First-principles data

formula; system; functional; remark; length of the shortest molybdenum–molybdenum bond [Å]; upper end of the Mo–Mo bond-length range [Å]; molybdenum–oxygen bond distance to the adsorbate [Å]
Mo(110)-(2×1) with 0.5 ML of O in threefold hollow sites; "surface Mo atom (bonded to 10 Mo, and to O of the adsorbate; 1.2 Å below the adsorbate-free surface's top heavy atom) beside reacted Si(OEt)4 (split into C6H15O3Si (on Mo and O) and C2H5O (on Mo)), coverage 0.89 per nm²"; r²SCAN+rVV10; other products may be lower; 2.52; 3.24; 2.35